Simulation summary

[LAK on r2SCAN geometries] InAlP₂ (P-4m2) containing 1.4×10²¹ Ge atoms/cm³ in place of 12.5% of the Al atoms, ordered alloy, periodic array of neutral dopants, at the undoped r2SCAN lattice, no spin-orbit coupling (remark: not checked against measurements): theoretical mean energy of the minority-spin Ge s level in the gap (above the valence band edge) = 2.24 eV, theoretical bottom of the minority-spin Ge s level in the gap (above the valence band edge) = 2.00 eV, theoretical top of the minority-spin Ge s level in the gap (above the valence band edge) = 2.36 eV, filling of the minority-spin Ge s level in the gap = 1 %, share on Ge of the minority-spin Ge s level in the gap = 28 %